orthorhombic H2MnOCl2 (space group Pnma, no. 62) by DFT-PBEsol => maximum spin magnetic moment on a single atom 4.206 Bohr magnetons
NpO2 (space group Fm-3m) by DFT-r2SCAN => maximum spin magnetic moment on a single atom 3.032 Bohr magnetons